Simulation summary

gas-phase reaction Ba(iPrCp)2 → Ba(iPrCp) + iPrCp / a collision-limit estimate on CCSD(T)//PBE0-D3(BJ) (remark: not checked against measurements) / upper-limit estimate of log10(k∞ / s⁻¹) at T = 200 °C -20.0 / upper-limit estimate of log10(k∞ / s⁻¹) at T = 300 °C -12.8 / upper-limit estimate of log10(k∞ / s⁻¹) at T = 400 °C -7.7
the gas-phase reaction TaCl5(NCMe) → TaCl5 + MeCN, NCMe: acetonitrile / a collision-limit estimate on ωB97M-V//PBE0-D3(BJ) (remark: not checked against measurements) / upper-limit estimate of log10(k∞ / s⁻¹) at T = 200 °C 9.3 / upper-limit estimate of log10(k∞ / s⁻¹) at T = 300 °C 10.8 / upper-limit estimate of log10(k∞ / s⁻¹) at T = 400 °C 11.8
gas-phase reaction Ga(triaz) → Ga + triaz, triaz: 1,3-diisopropyltriazenido / a collision-limit estimate on CCSD(T)//PBE0-D3(BJ) (remark: not checked against measurements; the program warned about an electronic state) / upper-limit estimate of log10(k∞ / s⁻¹) at T = 200 °C -23.5 / upper-limit estimate of log10(k∞ / s⁻¹) at T = 300 °C -16.4 / upper-limit estimate of log10(k∞ / s⁻¹) at T = 400 °C -11.4
gas-phase reaction [Ga(NEt2)]2 → 2 Ga(NEt2) / a collision-limit estimate on r²SCAN-D4//PBE0-D3(BJ) (remark: not checked against measurements) / upper-limit estimate of log10(k∞ / s⁻¹) at T = 200 °C 10.3 / upper-limit estimate of log10(k∞ / s⁻¹) at T = 300 °C 11.8 / upper-limit estimate of log10(k∞ / s⁻¹) at T = 400 °C 12.9
gas-phase reaction ZnCl(OiPr) → ZnCl + OiPr / a collision-limit estimate on r²SCAN-D4//PBE0-D3(BJ) (remark: not checked against measurements) / upper-limit estimate of log10(k∞ / s⁻¹) at T = 200 °C -18.4 / upper-limit estimate of log10(k∞ / s⁻¹) at T = 300 °C -11.9 / upper-limit estimate of log10(k∞ / s⁻¹) at T = 400 °C -7.4
gas-phase reaction [ZnMe(OtBu)]2 → 2 ZnMe(OtBu) / a collision-limit estimate on r²SCAN-D4//PBE0-D3(BJ) (remark: not checked against measurements) / upper-limit estimate of log10(k∞ / s⁻¹) at T = 200 °C 2.3 / upper-limit estimate of log10(k∞ / s⁻¹) at T = 300 °C 5.4 / upper-limit estimate of log10(k∞ / s⁻¹) at T = 400 °C 7.5
the gas-phase reaction PH → P + H / a collision-limit estimate on ωB97M-V//PBE0-D3(BJ) (remark: not checked against measurements) / upper-limit estimate of log10(k∞ / s⁻¹) at T = 200 °C -18.8 / upper-limit estimate of log10(k∞ / s⁻¹) at T = 300 °C -12.9 / upper-limit estimate of log10(k∞ / s⁻¹) at T = 400 °C -8.8
gas-phase reaction TaCl4(NMe2) → TaCl3(NMe2) + Cl / a collision-limit estimate on ωB97M-V//PBE0-D3(BJ) (remark: not checked against measurements) / upper-limit estimate of log10(k∞ / s⁻¹) at T = 200 °C -22.6 / upper-limit estimate of log10(k∞ / s⁻¹) at T = 300 °C -15.7 / upper-limit estimate of log10(k∞ / s⁻¹) at T = 400 °C -10.9
gas-phase reaction GaMe2(iBu) → GaMe2 + iBu / a collision-limit estimate on CCSD(T)//PBE0-D3(BJ) (remark: not checked against measurements) / upper-limit estimate of log10(k∞ / s⁻¹) at T = 200 °C -14.7 / upper-limit estimate of log10(k∞ / s⁻¹) at T = 300 °C -8.7 / upper-limit estimate of log10(k∞ / s⁻¹) at T = 400 °C -4.5
gas-phase reaction Pd(dmap)2 → Pd(dmap) + dmap, dmap: 1-dimethylamino-2-propoxo / a collision-limit estimate on ωB97M(2)//PBE0-D3(BJ) (remark: not checked against measurements; far from the other functionals) / upper-limit estimate of log10(k∞ / s⁻¹) at T = 200 °C -25.3 / upper-limit estimate of log10(k∞ / s⁻¹) at T = 300 °C -16.9 / upper-limit estimate of log10(k∞ / s⁻¹) at T = 400 °C -11.0
gas-phase reaction AsMe2(SH) → AsMe2 + SH / a collision-limit estimate on ωB97M-V//PBE0-D3(BJ) (remark: not checked against measurements) / upper-limit estimate of log10(k∞ / s⁻¹) at T = 200 °C -12.1 / upper-limit estimate of log10(k∞ / s⁻¹) at T = 300 °C -6.9 / upper-limit estimate of log10(k∞ / s⁻¹) at T = 400 °C -3.3
gas-phase reaction Pd(MeCp)(allyl) → Pd(MeCp) + allyl / a collision-limit estimate on CCSD(T)//PBE0-D3(BJ) (remark: not checked against measurements; the program warned about an electronic state) / upper-limit estimate of log10(k∞ / s⁻¹) at T = 200 °C -16.0 / upper-limit estimate of log10(k∞ / s⁻¹) at T = 300 °C -9.7 / upper-limit estimate of log10(k∞ / s⁻¹) at T = 400 °C -5.2
gas-phase reaction NbO(NMe2)3 → NbO(NMe2)2 + NMe2 / a collision-limit estimate on r²SCAN-D4//PBE0-D3(BJ) (remark: not checked against measurements) / upper-limit estimate of log10(k∞ / s⁻¹) at T = 200 °C -16.2 / upper-limit estimate of log10(k∞ / s⁻¹) at T = 300 °C -9.9 / upper-limit estimate of log10(k∞ / s⁻¹) at T = 400 °C -5.5
the gas-phase reaction [In(NHtBu)3]2 → 2 In(NHtBu)3 / a collision-limit estimate on r²SCAN-D4//PBE0-D3(BJ) (remark: not checked against measurements) / upper-limit estimate of log10(k∞ / s⁻¹) at T = 200 °C 0.0 / upper-limit estimate of log10(k∞ / s⁻¹) at T = 300 °C 3.9 / upper-limit estimate of log10(k∞ / s⁻¹) at T = 400 °C 6.7
gas-phase reaction AlCl2(NSi2H6) → AlCl2 + NSi2H6, NSi2H6: disilylamido / a collision-limit estimate on CCSD(T)//PBE0-D3(BJ) (remark: not checked against measurements) / upper-limit estimate of log10(k∞ / s⁻¹) at T = 200 °C -32.7 / upper-limit estimate of log10(k∞ / s⁻¹) at T = 300 °C -23.6 / upper-limit estimate of log10(k∞ / s⁻¹) at T = 400 °C -17.2
gas-phase reaction ScEt3 → ScEt2 + Et / a collision-limit estimate on PBE0-D3(BJ) (remark: not checked against measurements) / upper-limit estimate of log10(k∞ / s⁻¹) at T = 200 °C -10.4 / upper-limit estimate of log10(k∞ / s⁻¹) at T = 300 °C -5.2 / upper-limit estimate of log10(k∞ / s⁻¹) at T = 400 °C -1.6
gas-phase reaction BMe2(NSi2H6) → BMe2 + NSi2H6, NSi2H6: disilylamido / a collision-limit estimate on CCSD(T)//PBE0-D3(BJ) (remark: not checked against measurements) / upper-limit estimate of log10(k∞ / s⁻¹) at T = 200 °C -41.9 / upper-limit estimate of log10(k∞ / s⁻¹) at T = 300 °C -31.0 / upper-limit estimate of log10(k∞ / s⁻¹) at T = 400 °C -23.4
gas-phase reaction InMe2(Me-amd) → InMe(Me-amd) + Me, Me-amd: N,N'-dimethylacetamidinato / a collision-limit estimate on CCSD(T)//PBE0-D3(BJ) (remark: not checked against measurements) / upper-limit estimate of log10(k∞ / s⁻¹) at T = 200 °C -11.7 / upper-limit estimate of log10(k∞ / s⁻¹) at T = 300 °C -6.4 / upper-limit estimate of log10(k∞ / s⁻¹) at T = 400 °C -2.7
gas-phase reaction ZnCl(acac) → ZnCl + acac, acac: acetylacetonato / a collision-limit estimate on ωB97M(2)//PBE0-D3(BJ) (remark: not checked against measurements) / upper-limit estimate of log10(k∞ / s⁻¹) at T = 200 °C -25.6 / upper-limit estimate of log10(k∞ / s⁻¹) at T = 300 °C -17.7 / upper-limit estimate of log10(k∞ / s⁻¹) at T = 400 °C -12.1
the gas-phase reaction SiMe3Cl → SiMe2Cl + Me / a collision-limit estimate on CCSD(T)//PBE0-D3(BJ) (remark: not checked against measurements) / upper-limit estimate of log10(k∞ / s⁻¹) at T = 200 °C -23.7 / upper-limit estimate of log10(k∞ / s⁻¹) at T = 300 °C -16.2 / upper-limit estimate of log10(k∞ / s⁻¹) at T = 400 °C -11.0
gas-phase reaction Mo(vinyl)F5 → MoF5 + vinyl / a collision-limit estimate on ωB97M(2)//PBE0-D3(BJ) (remark: not checked against measurements) / upper-limit estimate of log10(k∞ / s⁻¹) at T = 200 °C 4.4 / upper-limit estimate of log10(k∞ / s⁻¹) at T = 300 °C 7.1 / upper-limit estimate of log10(k∞ / s⁻¹) at T = 400 °C 9.0
gas-phase reaction AlEt2 → AlEt + Et / a collision-limit estimate on ωB97M-V//PBE0-D3(BJ) (remark: not checked against measurements) / upper-limit estimate of log10(k∞ / s⁻¹) at T = 200 °C 2.1 / upper-limit estimate of log10(k∞ / s⁻¹) at T = 300 °C 5.1 / upper-limit estimate of log10(k∞ / s⁻¹) at T = 400 °C 7.3
gas-phase reaction In(iBu)3 → In(iBu)2 + iBu / a collision-limit estimate on ωB97M-V//PBE0-D3(BJ) (remark: not checked against measurements) / upper-limit estimate of log10(k∞ / s⁻¹) at T = 200 °C -7.6 / upper-limit estimate of log10(k∞ / s⁻¹) at T = 300 °C -2.6 / upper-limit estimate of log10(k∞ / s⁻¹) at T = 400 °C 1.0
gas-phase reaction Fe(C5Me5)2 → Fe(C5Me5) + C5Me5 / a collision-limit estimate on ωB97M(2)//PBE0-D3(BJ) (remark: not checked against measurements; the functionals disagree widely; far from the other functionals) / upper-limit estimate of log10(k∞ / s⁻¹) at T = 200 °C -47.8 / upper-limit estimate of log10(k∞ / s⁻¹) at T = 300 °C -35.3 / upper-limit estimate of log10(k∞ / s⁻¹) at T = 400 °C -26.5